Simulation summary

When monoclinic Cu2IrO4 [P2/m] is calculated with r2SCAN, the enthalpy of formation is -0.75 eV/atom.

We ran G₀W₀@HSE06 with spin-orbit coupling on YIrTe [F-43m] (start: HSE06) and found that its classification margin from one-shot GW is 0.37 eV, its signed inversion gap at the G0W0 level (negative when bands are inverted) is -0.37 eV and its lasting inversion energy E_inv at the G_0W_0 level is 0.00 eV.

When orthorhombic Ge5Se4S [Cmcm] is calculated with r²SCAN+rVV10, the enthalpy of formation is -0.22 eV/atom.

When BiAuSc2O6 [Cm] is calculated with r²SCAN+rVV10, the mass density is 7.84 g cm⁻³, the energy above the convex hull of competing phases is 16 meV/atom and the E_coh is 5.53 eV/atom.

When the tetragonal La8Ir5Cu (121) surface [I-4] is calculated with r2SCAN, the surface energy is 0.92 J m-2.

Experiment gives ZnGeP2 (chalcopyrite, I-42d) a density of 4.17 g/cm³. When tetragonal ZGP (ZnGeP2) [P-4m2] is calculated with r2SCAN, the mass density is 4.17 g cm⁻³, the energy above the convex hull of competing phases is 27 meV/atom and the E_coh is 3.29 eV/atom.

We ran r²SCAN+rVV10 on Y2PtSe4 [P212121] and found that its net spin moment is 0.00 μB per atom.

When orthorhombic SrHfPtAu2 [Pmmm] is calculated with r2SCAN, the calculated bandgap energy is 0.00 eV.

We ran r²SCAN+rVV10 on MoSi2O7 [P21] and found that its volume is 13.0 A^3/atom.

We ran r²SCAN+U on LaNiO2 [C2/m] and found that its maximum local moment m_max is 0.92 μ_B, its magnetic polarization J is 0.00 T and its FM stabilisation energy against the most favourable competing order is -3 meV per magnetic atom.

When tetragonal FePd6Au [P4/mmm] is calculated with r2SCAN, the mass density is 12.36 g cm⁻³, the energy above the convex hull of competing phases is 4 meV/atom, the E_coh is 4.21 eV/atom and the DOS(E_F) is 0.77 per eV per atom.

When tetragonal MnAu6Zn [P4/mbm] is calculated with r2SCAN, the volume is 16.8 A^3/atom.

We ran AFQMC on cohesion (against r²SCAN+rVV10) on tetragonal Al2SiTe [I-42d] and found that its cohesive energy correction ΔE_coh from AFQMC is -0.09 eV/atom.

We ran r2SCAN on trigonal Sc2Co3Ni5 [P3m1] and found that its enthalpy of formation is -0.27 eV/atom.

When SrY3Cu4O8 [R-3m] is calculated with r2SCAN, the volume is 15.9 A^3/atom.

We ran r²SCAN+U on Mg3VO4 [Pm-3m] and found that its net spin moment is 0.00 μB per atom.

When cubic Fe7Ge [Im-3m] (double counting: fixed, kelvin: 600) is calculated with r²SCAN+DMFT at 600 K with a fixed double counting, paramagnetic, the calculated paramagnetic-phase band gap from dynamical mean-field theory is 0.0 eV, the largest dynamically screened local magnetic moment along a single axis in the paramagnetic phase (DMFT) is 2.20 μ_B and the largest DMFT instantaneous on-site magnetic moment (z component) is 2.55 μ_B.

We ran r2SCAN on orthorhombic SrMnN [Cmcm] and found that its enthalpy of formation is -0.56 eV/atom.

When monoclinic SrMn3O4 [Cm] is calculated with r²SCAN+U, the enthalpy of formation is -2.22 eV/atom.

We ran r²SCAN+rVV10 on monoclinic Mg2HgO3 [C2/m] and found that its volume is 11.6 A^3/atom.

We ran r²SCAN+rVV10 on trigonal KAsTeO6 [P312] and found that its mean linear thermal expansion coefficient at room temperature within the full quasi-harmonic approximation (r2SCAN) is 11.8 ppm/K, its proportion of the positive part of the thermal expansion coefficient α at room temperature cancelled by phonons with Grüneisen parameter γ < 0, from the r2SCAN functional is 0.00 %, its minimum principal CTE α_min at room temperature (r2SCAN) is 4.2 ppm/K and its r2SCAN linear thermal expansion coefficient (LTEC) along the direction of maximum expansion at room temperature is 24.5 ppm/K.

We ran r2SCAN on Fe2PdAg [P4/mmm] and found that its enthalpy of formation is -0.08 eV/atom.

When orthorhombic AlSn2Bi [Pmm2] is calculated with r²SCAN+rVV10, the enthalpy of formation is 0.19 eV/atom.

We ran r2SCAN on the tetragonal La2AgO4 (101) surface [I4/mmm] and found that its work function is 4.74 eV.